Computed values

Crystal	System	Theory	Nearest-neighbour P–Ga distance, charge state +1 [Å]	Nearest-neighbour P–As distance, charge state 0 [Å]	Nearest-neighbour P–Ga distance, charge state -1 [Å]
luzonite-type Ga₃AlAs₄	P interstitial, ordered phase of the alloy	r2SCAN	2.24	2.23	2.24